First-principles data

Q: What does DFT (r2SCAN) give for AlInGa2N2As2 [Pm]?
A: The highest zone-centre vibration of the computed cell is 595.7 cm⁻¹ and the energy of mixing from InGaNAs and AlGaNAs in the Pmc21 structure is 28.77 meV/atom.

Q: What does MACE-MPA-0 (machine-learned potential) give for CsBiS2 [R-3m]?
A: The bulk modulus is 35 GPa.